DFT results

With r2SCAN, we obtain for a (001)-oriented surface of DyMn2Si2 in I4/mmm an adsorption energy of the undissociated NH3 molecule with the r²SCAN meta-GGA of -0.89 eV. Calculations on a (11-20)-oriented surface of Fe5Co2 in R-3m with r2SCAN yield an adsorption energy of the undissociated NH3 molecule with the r²SCAN meta-GGA of -0.82 eV. Calculations on a (110)-oriented surface of Mg17GaAl11 in Cm with r2SCAN yield an adsorption energy of the undissociated NH3 molecule with the r²SCAN meta-GGA of -0.92 eV. With r2SCAN, we obtain for the (131) surface of Y3SnSe2 in C2/m an adsorption energy of the undissociated NH3 molecule with the r²SCAN meta-GGA of -1.05 eV. With r2SCAN, we obtain for a (110)-oriented surface of Mn2FeGe in F-43m an adsorption energy of the undissociated NH3 molecule with the r²SCAN meta-GGA of -0.86 eV. Calculations on a (131)-oriented surface of DyCoSi2 in Cmcm with r2SCAN yield an adsorption energy of the undissociated NH3 molecule with the r²SCAN meta-GGA of -1.12 eV. Calculations on a (111)-oriented surface of Cu3Au-type Mn3Sb with r2SCAN yield an adsorption energy of the undissociated NH3 molecule with the r²SCAN meta-GGA of -0.55 eV. Calculations on a (010)-oriented surface of ScIn2 in Cmmm with r2SCAN yield an adsorption energy of the undissociated NH3 molecule with the r²SCAN meta-GGA of -1.11 eV. With r2SCAN, we obtain for a (001)-oriented surface of ZrMoN in P4/nmm an adsorption energy of the undissociated NH3 molecule with the r²SCAN meta-GGA of -0.74 eV. With r2SCAN, we obtain for a (112)-oriented surface of TiNbAl6 in P4/mmm an adsorption energy of the undissociated NH3 molecule with the r²SCAN meta-GGA of -1.10 eV. With r2SCAN, we obtain for a (001)-oriented surface of La4CoBi2 in I4/mmm an adsorption energy of the undissociated NH3 molecule with the r²SCAN meta-GGA of -0.64 eV. With r2SCAN, we obtain for a (010)-oriented surface of Dy2SbSe in Pmmn an adsorption energy of the undissociated NH3 molecule with the r²SCAN meta-GGA of -1.04 eV. With r2SCAN, we obtain for a (20-1)-oriented surface of Ti8C4O3 in C2/m an adsorption energy of the undissociated NH3 molecule with the r²SCAN meta-GGA of -0.86 eV. Calculations on a (221)-oriented surface of Sc3In5 in Cmmm with r2SCAN yield an adsorption energy of the undissociated NH3 molecule with the r²SCAN meta-GGA of -1.09 eV. With r2SCAN, we obtain for a (10-14)-oriented surface of ZrTaC2 in R-3m an adsorption energy of the undissociated NH3 molecule with the r²SCAN meta-GGA of -0.85 eV. With r2SCAN, we obtain for the (100) surface of ScO in Fm-3m an adsorption energy of the undissociated NH3 molecule with the r²SCAN meta-GGA of -1.22 eV. With r2SCAN, we obtain for the (010) surface of MgCoGa2 in Cmcm an adsorption energy of the undissociated NH3 molecule with the r²SCAN meta-GGA of -1.06 eV. With r2SCAN, we obtain for a (131)-oriented surface of Sc5TiN6 in C2/m an adsorption energy of the undissociated NH3 molecule with the r²SCAN meta-GGA of -0.67 eV. Calculations on a (021)-oriented surface of Dy3Co3Zn in Cmcm with r2SCAN yield an adsorption energy of the undissociated NH3 molecule with the r²SCAN meta-GGA of -0.98 eV. Calculations on a (100)-oriented surface of CoSnAs in P2_1/c with r2SCAN yield an adsorption energy of the undissociated NH3 molecule with the r²SCAN meta-GGA of -0.45 eV. Calculations on the (11-21) surface of Hf3Cu4Ge2 in P-62m with r2SCAN yield an adsorption energy of the undissociated NH3 molecule with the r²SCAN meta-GGA of -1.49 eV. Calculations on a (20-1)-oriented surface of Cu2TiTe3 in C2/m with r2SCAN yield an adsorption energy of the undissociated NH3 molecule with the r²SCAN meta-GGA of -0.90 eV. Calculations on a (0001)-oriented surface of MnNb3S6 in P6_322 with r2SCAN yield an adsorption energy of the undissociated NH3 molecule with the r²SCAN meta-GGA of -1.40 eV. With r2SCAN, we obtain for a (112)-oriented surface of La3Au4In7 in C2/m an adsorption energy of the undissociated NH3 molecule with the r²SCAN meta-GGA of -1.04 eV. With r2SCAN, we obtain for a (10-10)-oriented surface of V3GaC2 in P6_3/mmc an adsorption energy of the undissociated NH3 molecule with the r²SCAN meta-GGA of -1.01 eV. Calculations on a (001)-oriented surface of Zr4In2N in I4_1/amd with r2SCAN yield an adsorption energy of the undissociated NH3 molecule with the r²SCAN meta-GGA of -1.23 eV. Calculations on a (010)-oriented surface of Zr6ZnIn5 in Cmmm with r2SCAN yield an adsorption energy of the undissociated NH3 molecule with the r²SCAN meta-GGA of -1.21 eV. With r2SCAN, we obtain for a (11-26)-oriented surface of AsTe3 in R-3m an adsorption energy of the undissociated NH3 molecule with the r²SCAN meta-GGA of -0.23 eV. Calculations on a (131)-oriented surface of La6P5 in C2/m with r2SCAN yield an adsorption energy of the undissociated NH3 molecule with the r²SCAN meta-GGA of -0.77 eV.